Simulation summary

Task: estimate the a collision-limit estimate on CCSD(T)//PBE0-D3(BJ) result for the gas-phase reaction Sr(OEt)2 → Sr(OEt) + OEt (remark: not checked against measurements).
Answer: log10 k_∞ (s⁻¹), upper bound, 200 °C -24.4, log10 k_∞ (s⁻¹), upper bound, 300 °C -16.9 and log10 k_∞ (s⁻¹), upper bound, 400 °C -11.7